Computed values

- Ga2Mg2Se5 (P-3m1, trigonal), T/K = 600: r2SCAN+rVV10 a-axis phonon thermal conductivity κph 3.5 W m-1 K-1, lattice thermal conductivity along the b axis 3.5 W m-1 K-1
- ScKO2 (R-3m, rhombohedral), T/K = 600: DFT (r2SCAN) a-axis phonon thermal conductivity κph 5.3 W m-1 K-1, lattice thermal conductivity along the b axis 5.3 W m-1 K-1, lattice thermal conductivity along the c axis 3.4 W m-1 K-1
- tetragonal lithium ytterbium fluoride, T/K = 600: DFT (r2SCAN) a-axis phonon thermal conductivity κph 2.6 W m-1 K-1, lattice thermal conductivity along the b axis 2.6 W m-1 K-1, lattice thermal conductivity along the c axis 3.0 W m-1 K-1
- lead(II) arsenite (P2_1/c, monoclinic), T/K = 300: DFT (r2SCAN) a-axis phonon thermal conductivity κph 1.1 W m-1 K-1, lattice thermal conductivity along the b axis 0.92 W m-1 K-1, lattice thermal conductivity along the c axis 1.1 W m-1 K-1
- ordered Ba0.5Ca0.5Te2 (P4/nbm, tetragonal), T/K = 300: r2SCAN+rVV10 lattice thermal conductivity κL 1.4 W m-1 K-1, monoisotopic lattice thermal conductivity 1.4 W m-1 K-1, phonon thermal conductivity κph in grains of size 100 nm 1.1 W m-1 K-1, lattice contribution to the thermal diffusivity 1.2 mm²/s, constant-volume heat capacity 1.17 MJ/(m³ K), mode-heat-capacity-weighted average anharmonic linewidth as a percentage of frequency 2.5
- Cu2HgSiS4 (I-42m), at 300 K: DFT (r2SCAN) lattice thermal conductivity κL 1.4 W m-1 K-1, monoisotopic lattice thermal conductivity 1.5 W m-1 K-1, phonon thermal conductivity κph in grains of size 100 nm 1.0 W m-1 K-1, lattice contribution to the thermal diffusivity 0.75 mm²/s, constant-volume heat capacity 1.92 MJ/(m³ K), mode-heat-capacity-weighted average anharmonic linewidth as a percentage of frequency 4.4
- Ga2BaAs2 (P2_1/c, monoclinic), T/K = 300: r2SCAN+rVV10 lattice thermal conductivity κL 2.4 W m-1 K-1, monoisotopic lattice thermal conductivity 2.4 W m-1 K-1, phonon thermal conductivity κph in grains of size 100 nm 1.6 W m-1 K-1, lattice contribution to the thermal diffusivity 1.5 mm²/s, constant-volume heat capacity 1.55 MJ/(m³ K), mode-heat-capacity-weighted average anharmonic linewidth as a percentage of frequency 1.4
- Sn7Ir5 (I4mm, tetragonal), T/K = 600: DFT (r2SCAN) (remark: metallic, and in good metals electrons carry most of the heat; by r2SCAN, their part is 12 W/(m K) at 300 K; the lattice part leaves out scattering by electrons, so may be too high) a-axis phonon thermal conductivity κph 1.4 W m-1 K-1, lattice thermal conductivity along the b axis 1.4 W m-1 K-1, lattice thermal conductivity along the c axis 1.3 W m-1 K-1
- alpha-niobium dioxide (I4_1/a, tetragonal), T/K = 600: DFT (r2SCAN) lattice thermal conductivity κL 3.5 W m-1 K-1, monoisotopic lattice thermal conductivity 3.5 W m-1 K-1, phonon thermal conductivity κph in grains of size 100 nm 3.1 W m-1 K-1, lattice contribution to the thermal diffusivity 1.1 mm²/s, constant-volume heat capacity 3.27 MJ/(m³ K), mode-heat-capacity-weighted average anharmonic linewidth as a percentage of frequency 5.3
- double perovskite strontium yttrium ruthenate, T/K = 300: DFT (r2SCAN) a-axis phonon thermal conductivity κph 2.9 W m-1 K-1, lattice thermal conductivity along the b axis 3.0 W m-1 K-1, lattice thermal conductivity along the c axis 3.2 W m-1 K-1
- TiCsF4 (P4/nmm, tetragonal), T/K = 300: r2SCAN+U lattice thermal conductivity κL 1.3 W m-1 K-1, monoisotopic lattice thermal conductivity 1.3 W m-1 K-1, phonon thermal conductivity κph in grains of size 100 nm 1.2 W m-1 K-1, lattice contribution to the thermal diffusivity 0.62 mm²/s, constant-volume heat capacity 2.09 MJ/(m³ K), mode-heat-capacity-weighted average anharmonic linewidth as a percentage of frequency 7.4
- TaScNi2O6 (R3, rhombohedral), T/K = 600: r2SCAN+U lattice thermal conductivity κL 4.5 W m-1 K-1, monoisotopic lattice thermal conductivity 4.5 W m-1 K-1, phonon thermal conductivity κph in grains of size 100 nm 3.1 W m-1 K-1, lattice contribution to the thermal diffusivity 1.3 mm²/s, constant-volume heat capacity 3.55 MJ/(m³ K), mode-heat-capacity-weighted average anharmonic linewidth as a percentage of frequency 4.2
- Ag2GaAlTe4 (I-4), at 300 K: r2SCAN+rVV10 a-axis phonon thermal conductivity κph 1.6 W m-1 K-1, lattice thermal conductivity along the b axis 1.6 W m-1 K-1, lattice thermal conductivity along the c axis 1.5 W m-1 K-1
- RhYCa3O6 (R-3c, rhombohedral), T/K = 600: DFT (r2SCAN) a-axis phonon thermal conductivity κph 1.6 W m-1 K-1, lattice thermal conductivity along the b axis 1.6 W m-1 K-1, lattice thermal conductivity along the c axis 3.0 W m-1 K-1
- Ca3Se2S (Immm, orthorhombic), T/K = 600: r2SCAN+rVV10 a-axis phonon thermal conductivity κph 5.3 W m-1 K-1, lattice thermal conductivity along the b axis 6.1 W m-1 K-1, lattice thermal conductivity along the c axis 4.7 W m-1 K-1
- MnMgTeO6 (P312, trigonal), T/K = 600: r2SCAN+U lattice thermal conductivity κL 6.0 W m-1 K-1, monoisotopic lattice thermal conductivity 6.1 W m-1 K-1, phonon thermal conductivity κph in grains of size 100 nm 4.7 W m-1 K-1, lattice contribution to the thermal diffusivity 1.7 mm²/s, constant-volume heat capacity 3.48 MJ/(m³ K), mode-heat-capacity-weighted average anharmonic linewidth as a percentage of frequency 2.3
- wurtzite beryllium telluride, T/K = 300: DFT (r2SCAN) a-axis phonon thermal conductivity κph 61 W m-1 K-1, lattice thermal conductivity along the b axis 61 W m-1 K-1, lattice thermal conductivity along the c axis 58 W m-1 K-1
- In2O3 (Pbca), at 600 K: DFT (r2SCAN) lattice thermal conductivity κL 4.7 W m-1 K-1, monoisotopic lattice thermal conductivity 4.7 W m-1 K-1, phonon thermal conductivity κph in grains of size 100 nm 3.4 W m-1 K-1, lattice contribution to the thermal diffusivity 1.5 mm²/s, constant-volume heat capacity 3.11 MJ/(m³ K), mode-heat-capacity-weighted average anharmonic linewidth as a percentage of frequency 4.3
- CuLaSe2 (P2/m, monoclinic), T/K = 300: r2SCAN+rVV10 a-axis phonon thermal conductivity κph 1.6 W m-1 K-1, lattice thermal conductivity along the b axis 2.4 W m-1 K-1, lattice thermal conductivity along the c axis 1.9 W m-1 K-1
- VNiMg14O16 (P4/mmm, tetragonal), T/K = 600: r2SCAN+U a-axis phonon thermal conductivity κph 15 W m-1 K-1, lattice thermal conductivity along the b axis 15 W m-1 K-1, lattice thermal conductivity along the c axis 16 W m-1 K-1
- nickel thiophosphate (C2/m, monoclinic), T/K = 600: r2SCAN+rVV10 a-axis phonon thermal conductivity κph 6.4 W m-1 K-1, lattice thermal conductivity along the b axis 5.8 W m-1 K-1, lattice thermal conductivity along the c axis 1.6 W m-1 K-1
- MoMn2CaBa4O12 (R3m, rhombohedral), T/K = 300: r2SCAN+U a-axis phonon thermal conductivity κph 1.3 W m-1 K-1, lattice thermal conductivity along the b axis 1.3 W m-1 K-1, lattice thermal conductivity along the c axis 1.3 W m-1 K-1
- TbRbS2 (R-3m, rhombohedral), T/K = 300: r2SCAN+rVV10 a-axis phonon thermal conductivity κph 5.3 W m-1 K-1, lattice thermal conductivity along the b axis 5.3 W m-1 K-1, lattice thermal conductivity along the c axis 3.0 W m-1 K-1
- MgZnO2 (Pmc21), at 300 K: DFT (r2SCAN) a-axis phonon thermal conductivity κph 38 W m-1 K-1, lattice thermal conductivity along the b axis 28 W m-1 K-1, lattice thermal conductivity along the c axis 32 W m-1 K-1
- BaGeSi3O9 (P-6c2, hexagonal), T/K = 300: DFT (r2SCAN) a-axis phonon thermal conductivity κph 3.2 W m-1 K-1, lattice thermal conductivity along the b axis 3.2 W m-1 K-1, lattice thermal conductivity along the c axis 6.6 W m-1 K-1
- VNaSi2O6 (C2/c, monoclinic), T/K = 300: r2SCAN+U lattice thermal conductivity κL 8.5 W m-1 K-1, monoisotopic lattice thermal conductivity 8.5 W m-1 K-1, phonon thermal conductivity κph in grains of size 100 nm 5.7 W m-1 K-1, lattice contribution to the thermal diffusivity 3.3 mm²/s, constant-volume heat capacity 2.57 MJ/(m³ K), mode-heat-capacity-weighted average anharmonic linewidth as a percentage of frequency 1.4
- AuBa2Te2F2 (P-4m2, tetragonal), T/K = 300: r2SCAN+rVV10 (remark: metallic, and in good metals electrons carry most of the heat; the lattice part leaves out scattering by electrons, so may be too high) a-axis phonon thermal conductivity κph 1.6 W m-1 K-1, lattice thermal conductivity along the b axis 1.6 W m-1 K-1, lattice thermal conductivity along the c axis 1.0 W m-1 K-1
- MnZnMg6O8 (P4/mmm, tetragonal), T/K = 600: r2SCAN+U lattice thermal conductivity κL 9.7 W m-1 K-1, monoisotopic lattice thermal conductivity 9.8 W m-1 K-1, phonon thermal conductivity κph in grains of size 100 nm 5.7 W m-1 K-1, lattice contribution to the thermal diffusivity 2.4 mm²/s, constant-volume heat capacity 4.02 MJ/(m³ K), mode-heat-capacity-weighted average anharmonic linewidth as a percentage of frequency 3.7
- calcite lutetium borate (R-3c, rhombohedral), T/K = 300: DFT (r2SCAN) a-axis phonon thermal conductivity κph 8.6 W m-1 K-1, lattice thermal conductivity along the b axis 8.6 W m-1 K-1, lattice thermal conductivity along the c axis 9.5 W m-1 K-1
- MnAl2SeS3 (P1), at 600 K: DFT (r2SCAN) lattice thermal conductivity κL 4.2 W m-1 K-1, monoisotopic lattice thermal conductivity 4.2 W m-1 K-1, phonon thermal conductivity κph in grains of size 100 nm 2.6 W m-1 K-1, lattice contribution to the thermal diffusivity 2.4 mm²/s, constant-volume heat capacity 1.76 MJ/(m³ K), mode-heat-capacity-weighted average anharmonic linewidth as a percentage of frequency 2.2
- VTa2Ba3O9 (P-3m1, trigonal), T/K = 600: r2SCAN+U a-axis phonon thermal conductivity κph 3.9 W m-1 K-1, lattice thermal conductivity along the b axis 3.9 W m-1 K-1, lattice thermal conductivity along the c axis 3.3 W m-1 K-1
- TaY3O7 (C222_1, orthorhombic), T/K = 300: DFT (r2SCAN) lattice thermal conductivity κL 2.6 W m-1 K-1, monoisotopic lattice thermal conductivity 2.6 W m-1 K-1, phonon thermal conductivity κph in grains of size 100 nm 2.0 W m-1 K-1, lattice contribution to the thermal diffusivity 1.0 mm²/s, constant-volume heat capacity 2.46 MJ/(m³ K), mode-heat-capacity-weighted average anharmonic linewidth as a percentage of frequency 4.2